Calculated properties

rVV10 gives C22Cl14 [C2/m] (remark: without LO-TO splitting) a highest zone-center phonon frequency of 2221 cm-1. optB86b-vdW predicts that Co4CuIn5 [P4/mmm] has a net magnetic moment of 0.13 μB/atom. PBE0 gives MgAl10O16 [R3m] (-0.8% uniaxial strain along [1-100]) a theoretical band gap of 7.39 eV. CAM-B3LYP predicts that Zn3S2Te [P6_3mc] has a theoretical smallest direct gap of 3.762 eV. optPBE-vdW predicts that LiTiCoSn [F-43m] has a theoretical smallest direct gap of 1.392 eV. r2SCAN+D3(BJ) predicts that CH3Cl3Sn [Pnma] (+2.4% shear strain between [001] and [010]) has an energy relative to the unstrained cell of 0.152 meV/atom and a shear stress of 0.108 GPa. r2SCAN gives Ir3Ni2GeSi4 [Amm2] a formation energy of -0.30 eV/atom. PET-OMat-S (machine-learned potential) predicts that Rh2AlInO8 [P-1] has a lowest optical phonon at the zone centre (negative if imaginary) of 121.2 cm⁻¹.